Simulation summary

Calculations on Y4CuIn (#11) with PET-MAD-S 1.6 (machine-learned potential) yield a ΔHf of -0.30 eV per atom.
With r2SCAN, we obtain for CoAg2Cu2 (#139) a ΔHf of 0.14 eV per atom.
With r²SCAN+D3(BJ)-ATM, we obtain for Sc3P2 (#62) a ΔHf of -1.48 eV per atom.
Calculations on RbGeH3 (#11) with GAM yield a ΔHf of -0.11 eV per atom.
Calculations on La2RhPtP2 (#187) with GAM (remark: doubtful: it includes the strain energy of another functional's geometry) yield a ΔHf of -0.96 eV per atom.
Calculations on TiNbAl3Pt3 (#25) with BEEF-vdW yield a ΔHf of -0.63 eV per atom.
Calculations on Mg3Y2Cu (#194) with PBEsol yield a ΔHf of -0.05 eV per atom.
With HSE06, we obtain for Ga2GeO5 (#58) a ΔHf of -1.87 eV per atom.
With HSE06, we obtain for Ba2P (#227) (remark: doubtful: it includes the strain energy of another functional's geometry) a ΔHf of -0.97 eV per atom.
Calculations on BaCu2InS4 (#121) with PBEsol yield a ΔHf of -0.80 eV per atom.
Calculations on Ti6Sn2Pt (P-62m) with r2SCAN yield a ΔHf of -0.49 eV per atom.
With r2SCAN, we obtain for TiIrGe (P-62m) a ΔHf of -0.78 eV per atom.
Calculations on a sheet of MoVPt2Se8 (P2) (1 layer) with r2SCAN (remark: doubtful: it includes the strain energy of another functional's geometry) yield a ΔHf of -0.51 eV per atom.
With PBEsol, we obtain for Co2Pt2Ni4Si3Ge (#107) a ΔHf of -0.51 eV per atom.
With PET-MAD-S 1.6+D3(BJ) (machine-learned potential), we obtain for InGaSeTe (#156) a ΔHf of -0.49 eV per atom.
Calculations on Sn5Pb3Se8 (#8) with rev-vdW-DF2 yield a ΔHf of -0.50 eV per atom.
Calculations on Mg4RhCu (#97) with PET-MAD-S 1.6 (machine-learned potential) yield a ΔHf of -0.27 eV per atom.
With OFR2, we obtain for Ag4BiSb3O4S4 (#107) (remark: doubtful: it includes the strain energy of another functional's geometry) a ΔHf of -0.63 eV per atom.
Calculations on BaAuZn2Si (I4mm) with r²SCAN+SOC yield a ΔHf of -0.46 eV per atom.
Calculations on Y2Au2Bi (#127) with r2SCAN yield a ΔHf of -0.90 eV per atom.
With mBEEF, we obtain for ScPdAg (#107) (remark: doubtful: it includes the strain energy of another functional's geometry) a ΔHf of -0.66 eV per atom.
Calculations on WPt12Cu3 (#123) with HSE06 yield a ΔHf of -0.22 eV per atom.
With r2SCAN, we obtain for AuCu4Ag2In2 (C2/m) a ΔHf of 0.00 eV per atom.
With MS1, we obtain for Bi4Ta2O11 (P-1) (remark: doubtful: it includes the strain energy of another functional's geometry) a ΔHf of -1.93 eV per atom.
Calculations on a sheet of Hf3SnSe8 (#10) (layer count 1) with rVV10 yield a ΔHf of -0.90 eV per atom.
Calculations on α-Si3N4 with PET-OMat-S (machine-learned potential) yield a ΔHf of -1.17 eV per atom. When it is measured, the formation enthalpy is -850.9 kJ/mol (α).
With r²SCAN+D3(BJ)+SOC, we obtain for SnGe2 (I41/amd) (remark: doubtful: it includes the strain energy of another functional's geometry) a ΔHf of 0.06 eV per atom.
With rev-vdW-DF2, we obtain for Hf2ZrS3Se3 (#8) a ΔHf of -1.54 eV per atom.
Calculations on Ti3Se4STe (#8) with r²SCAN+D3(BJ) yield a ΔHf of -1.27 eV per atom.
Calculations on VNi12Sb3 (#123) with MACE-MPA-0 (machine-learned potential) yield a ΔHf of -0.15 eV per atom.
With MACE-MPA-0 (machine-learned potential), we obtain for Sr5CaO6 (#12) a ΔHf of -2.88 eV per atom.
Calculations on Pd3Tl2S2 (#166) with r2SCAN yield a ΔHf of -0.44 eV per atom.